{"compound": "elementary step Al(CH3)2BrCl* → Al(CH3)2Br* + Cl* at the Al/Sc-terminated (111) surface of Al3Sc", "method": "rev-vdW-DF2", "Al-Cl bond length in the transition state (breaking bond) [Å]": 2.60, "magnitude of the imaginary vibrational wavenumber at the saddle point, slab kept rigid [1/cm]": 52, "net atomic Bader charges summed over the adsorbate in the transition state [e]": -0.85, "change in forward activation energy on including zero-point energy [eV]": 0.00}
{"compound": "surface decomposition of AlH2Cl* to AlH2* + Cl* on the Al termination of Al3Ti(110)", "method": "rev-vdW-DF2", "Al-Cl bond length in the transition state (breaking bond) [Å]": 3.03, "magnitude of the imaginary vibrational wavenumber at the saddle point, slab kept rigid [1/cm]": 75, "net atomic Bader charges summed over the adsorbate in the transition state [e]": -1.32, "change in forward activation energy on including zero-point energy [eV]": -0.04}
{"compound": "the reaction Al(CH3)Cl* → Al(CH3)* + Cl* on Al-terminated θ-CuAl2(001)", "method": "rev-vdW-DF2", "Al-Cl bond length in the transition state (breaking bond) [Å]": 3.12, "magnitude of the imaginary vibrational wavenumber at the saddle point, slab kept rigid [1/cm]": 62, "change in forward activation energy on including zero-point energy [eV]": -0.02}
{"compound": "elementary step AlCl4* → AlCl3* + Cl* at the Al/Ir-terminated (110) surface of IrAl", "method": "rev-vdW-DF2", "remark": "an earlier saddle may be higher", "Al-Cl bond length in the transition state (breaking bond) [Å]": 3.00, "magnitude of the imaginary vibrational wavenumber at the saddle point, slab kept rigid [1/cm]": 74, "net atomic Bader charges summed over the adsorbate in the transition state [e]": -0.62, "change in forward activation energy on including zero-point energy [eV]": -0.03}
{"compound": "reaction AlCpCl2* → AlCpCl* + Cl* on Al-terminated RuAl(100)", "method": "rev-vdW-DF2", "Al-Cl bond length in the transition state (breaking bond) [Å]": 3.38, "magnitude of the imaginary vibrational wavenumber at the saddle point, slab kept rigid [1/cm]": 22, "net atomic Bader charges summed over the adsorbate in the transition state [e]": -0.62, "change in forward activation energy on including zero-point energy [eV]": 0.00}
{"compound": "Al(CH3)Cl* → Al(CH3)* + Cl* on Co(0001)", "method": "rev-vdW-DF2", "Al-Cl bond length in the transition state (breaking bond) [Å]": 2.39, "magnitude of the imaginary vibrational wavenumber at the saddle point, slab kept rigid [1/cm]": 5, "net atomic Bader charges summed over the adsorbate in the transition state [e]": 0.49, "change in forward activation energy on including zero-point energy [eV]": 0.00}
{"compound": "AlCl2* → AlCl* + Cl* on Mo(110)", "method": "rev-vdW-DF2", "Al-Cl bond length in the transition state (breaking bond) [Å]": 2.44, "magnitude of the imaginary vibrational wavenumber at the saddle point, slab kept rigid [1/cm]": 21, "net atomic Bader charges summed over the adsorbate in the transition state [e]": -0.36, "change in forward activation energy on including zero-point energy [eV]": -0.01}
{"compound": "the reaction AlH3Cl* → AlH3* + Cl* on Al/Rh-terminated RhAl(110)", "method": "rev-vdW-DF2", "Al-Cl bond length in the transition state (breaking bond) [Å]": 4.34, "magnitude of the imaginary vibrational wavenumber at the saddle point, slab kept rigid [1/cm]": 85, "net atomic Bader charges summed over the adsorbate in the transition state [e]": 0.18, "change in forward activation energy on including zero-point energy [eV]": -0.04}
{"compound": "surface decomposition of Al(CH3)2ClI* to Al(CH3)2I* + Cl* on the Al termination of Al3Ta(110)", "method": "rev-vdW-DF2", "remark": "an earlier saddle may be higher", "Al-Cl bond length in the transition state (breaking bond) [Å]": 3.89, "magnitude of the imaginary vibrational wavenumber at the saddle point, slab kept rigid [1/cm]": 23, "net atomic Bader charges summed over the adsorbate in the transition state [e]": -1.06, "change in forward activation energy on including zero-point energy [eV]": -0.02}